formula	space group	case	functional	remark	result
ordered AlAs0.5Sb0.5	Amm2	(110) slab, 7.7 Å thick film	N12-SX	-	calculated electronic band gap 0.00 eV
MoIr2	-	(001) thin film, thickness ≈ 11 Å, indexed as {0001} in the underlying hexagonal cell, Rh substituted for the outermost Ir	vdW-DF2	-	electronic density of states near the Fermi level (within about 0.2 eV) 1.004 states/eV per atom
cubic monocalcium silicate perovskite	-	-	hybrid DFT (HSE06)	-	calculated electronic band gap 5.90 eV
ScGa2N3	Cmc21	-	hybrid DFT (HSE06)	-	calculated max. energy gap near E_F 3.643 eV; calculated electronic gap between occupied and empty levels 3.643 eV
Ti3MoC3	Cmcm	(001) surface, 6.4 Å film	BEEF-vdW	doubtful: it includes the strain energy of another functional's geometry	surface energy 1.81 J/m^2
TiNiCu2	P4/nmm	(100) surface, 9.2 Å film	TM	-	electronic density of states near the Fermi level (within about 0.2 eV) 0.711 states/eV per atom
LaPtGe3	I4mm	(100) surface, 9.0 Å film	hybrid DFT (HSE06)	doubtful: it includes the strain energy of another functional's geometry	surface energy 0.82 J/m^2
Mg4Ag2InGaS8	Amm2	-	MN12-SX	-	50th-percentile optical transition energy 7.455 eV
ilmenite-type ZnGeO3	R-3	Nb substituting for Ge, 25% Nb	hybrid DFT (HSE06)	-	calculated max. energy gap near E_F 3.153 eV; calculated electronic gap between occupied and empty levels 0.568 eV; total spin moment m_s of the cell 1 μ_B; highest spin moment of any atom 0.541 μ_B
BaSrIrAl	Cm	-	hybrid DFT (HSE06)	-	average volume per atom 35.1 Å³/atom
GaAl4B3N8	Cm	neutral point defect V_N (site 3 of 8), calculated in a cell of 32 atoms	r2SCAN+D4	-	total spin moment m_s of the cell 1 μ_B; highest spin moment of any atom 0.057 μ_B
ScCo2ZnGe2	P-3m1	(11-20) slab, 4.0 Å thick film	hybrid DFT (HSE06)	doubtful: it includes the strain energy of another functional's geometry	surface energy 1.57 J/m^2
Ti2NiAs	P21/m	(010) slab, 5.4 Å thick film	DFT (LDA)	-	electronic density of states near the Fermi level (within about 0.2 eV) 1.330 states/eV per atom
ordered AgGaS0.5Te1.5	C2	-	DFT (r2SCAN)	-	Debye temperature Θ_D from the average sound velocity 195.6 K
Na2InBiI6	R3	neutral In-on-Na antisite (site 1 of 2), 40-atom cell, from the pure elements	optB88-vdW	doubtful: it includes the strain energy of another functional's geometry	formation energy 1.86 eV
IrNiGe2Si2	R-3m	-	DFT (LDA)	-	electronic density of states near the Fermi level (within about 0.4 eV) 0.325 states/eV per atom
ferroelectric lithium metaniobate	-	point defect La_Nb, site fraction 1/8	DFT (LDA)	-	total spin moment m_s of the cell 2 μ_B; highest spin moment of any atom 0.449 μ_B
KHI2	I4/mcm	-	PET-OMat-S (machine-learned potential)	-	min. optical phonon freq. at Γ (imag. as negative) 32.89 1/cm
Sc6FeSe2	P-62m	(10-10) slab, 12.7 Å thick film	hybrid DFT (HSE06)	doubtful: it includes the strain energy of another functional's geometry	surface energy 0.52 J/m^2
W4C3	R-3m	(11-20) slab, 6.0 Å thick film	r2SCAN+rVV10	-	electronic density of states near the Fermi level (within about 0.2 eV) 0.481 states/eV per atom
Zr4CoPd	P4/mcc	(110) slab, 9.1 Å thick film	DFT (PBEsol)	-	electronic density of states near the Fermi level (within about 0.2 eV) 1.102 states/eV per atom
Pt5NiCu4	P4/mmm	(110) slab, 3.8 Å thick film	DFT (r2SCAN)	doubtful	surface energy 2.13 J/m^2
CaAg6Al6	C2/m	point defect Cd_Ag (site 3 of 3), site fraction 1/12	DFT (PBEsol)	-	electronic density of states near the Fermi level (within about 0.4 eV) 0.297 states/eV per atom
BaPtAuAs2	Cmme	point defect Rb_Ba, site fraction 1/6	r2SCAN+SOC	-	electronic density of states near the Fermi level (within about 0.4 eV) 0.318 states/eV per atom
Ti2NbAl3	Cmmm	(010) surface, 11.9 Å film	MS-PBEl	doubtful: it includes the strain energy of another functional's geometry	surface energy 1.71 J/m^2
ordered Hg0.5Zn0.5Se0.5Te0.5	Pmn21	(110) slab, 7.7 Å thick film	DFT (PBEsol)	-	conduction band minimum below the vacuum level 4.18 eV
ScCoH3	Cmcm	-	PET-OMat-S (machine-learned potential)	without LO-TO splitting	ω_max(Γ) 1669 1/cm
Ta2Pt	I4/mcm	-	DFT (PBEsol)	-	formation energy -0.43 eV/atom
AgCuAu2Sn2	Immm	(001) slab, 20.3 Å thick film	rev-vdW-DF2	-	surface energy 0.69 J/m^2
MgPb2SnTe4	P2/m	neutral Mg vacancy, 32-atom cell, from the pure elements	DFT (PBEsol)	doubtful	formation energy 1.98 eV
BaCuPS4	I-4	neutral point defect V_P, 28-site supercell, all Δμ = 0 relative to the elemental phases	PET-OMat-S (machine-learned potential)	-	formation energy 1.74 eV
Ir3RhAl4	I4/mmm	-	DFT (PBEsol)	-	bulk modulus B_0 238 GPa